Computed values

Within r2SCAN meta-GGA, trigonal LiMgN (lithium magnesium nitride) in P3m1 is found to have a net magnetization of 0.00 μB/atom.
Within r2SCAN+U, monoclinic MgFe3B8O16 in C2 is found to have a net magnetization of 0.00 μB/atom.